DFT results

Crystal	Symmetry	Case	Method	Average outward displacement of the defect's nearest neighbors [Å]	Maximum atomic displacement in the host lattice [Å]
chalcopyrite MgSiP2	I-42d	neutral Mg vacancy, 32-atom cell	PBE	-0.053	0.083
ordered Sn0.125Si0.875	Cmm2	neutral Si vacancy (site 3 of 5), 24-atom cell	PBEsol	-0.182	0.226
AgAl3	Pm-3m	neutral Ag vacancy, 32-atom cell	PBE	-0.049	0.049
Hf3As2S3	P-62m	neutral S vacancy, 24-atom cell	PBE	0.127	0.186
Ge2InSbTe5	P3m1	neutral Sb vacancy, 36-atom cell	r2SCAN+rVV10	-0.058	0.391
GeO4Ti	Cmmm	neutral O vacancy (next to 1 Ge and 2 Ti), 24-atom cell	PBEsol	-0.149	0.692
PtSSe3Sn	Pm	neutral S vacancy (next to 2 Pt and 1 Sn), 24-atom cell	rev-vdW-DF2	0.086	0.246
Cd2O8Sn3	C2/m	neutral Cd antisite on the Sn site (site 2 of 2), 26-atom cell	PBE	0.111	0.132
NbO5Ta	Pm	neutral Nb vacancy, 28-atom cell	PBEsol	0.346	1.376
ordered Ge0.1Si0.9	Cm	neutral Ge antisite on the Si site (site 2 of 9), 30-atom cell	r2SCAN	0.034	0.035
wurtzite BP	-	neutral P vacancy, 36-atom cell	PBE	0.142	0.153
As3Li4PZn4	P-43m	neutral Zn vacancy, 24-atom cell	PBEsol	0.019	0.156
Ge2HfO16SiSn4	Fmmm	neutral Sn vacancy (site 2 of 2), 24-atom cell	PBE	0.058	0.078
ordered Ge1.5Si1.5N4	Pm	neutral Ge vacancy (site 1 of 3), 28-atom cell	LDA	-0.054	0.169
Mo4SeTe7	Pm	neutral Te vacancy (site 6 of 7), 24-atom cell	rev-vdW-DF2	-0.071	0.095
Hf8N5	P-4m2	neutral Hf vacancy (site 2 of 4), 26-atom cell	r2SCAN	0.035	0.127
CLaLuO	R3m	neutral La vacancy, 28-atom cell	PBEsol	0.166	0.195
AuCr2FeTe6	R3	neutral Cr vacancy (7-fold site), 30-atom cell	rVV10	-0.111	1.132
BaO3Zr	P4/mmm	neutral O vacancy (site 1 of 2), under +1.5% of biaxial strain in the (001) plane, 30-atom cell	PBE	0.042	0.047
NiSi8Ti7	Cm	neutral Ti vacancy (site 4 of 5), 32-atom cell	PBE	-0.136	0.282
Pt8GeSi3	C2/m	neutral Ge-on-Si antisite (site 2 of 2), 24-atom cell	r2SCAN	0.045	0.054
Ag3Zn	Pm-3m	neutral Zn vacancy, 32-atom cell	PBEsol	-0.019	0.019
Al2Ga3InN6	Cm	neutral N vacancy (site 5 of 6), 36-atom cell	LDA	-0.062	0.376
defect chalcopyrite Ga2S4Zn	I-4	neutral Zn vacancy, 35-atom cell	PBEsol	-0.118	0.127
Mo2SSe2Te	P3m1	neutral Mo antisite on the S site, 24-atom cell	rev-vdW-DF2	-0.082	0.118
N6Ti5Zr	C2/m	neutral N vacancy (next to 5 Ti and 1 Zr), 36-atom cell	PBEsol	0.089	0.111
Ga2Al2N3P	P3m1	neutral P-on-N antisite (site 2 of 3), 32-atom cell	PBEsol	0.237	0.377
ScAuGe	P63mc	neutral Ge vacancy, 36-atom cell	PBE	-0.103	0.258
rhombohedral BiFeO3	-	neutral Bi vacancy, 30-atom cell	r2SCAN	0.264	0.348
As4Cd3Li4Zn	P-43m	neutral Li vacancy (4-fold site), 24-atom cell	PBE	0.006	0.077
Ba2CaMoO6	I4/m	neutral Ba vacancy, 40-atom cell	PBE	0.132	0.268
Bi2Sb4Se2Te7	P1	neutral Sb vacancy (site 3 of 4), 30-atom cell	PBE+D3(BJ)	-0.105	0.182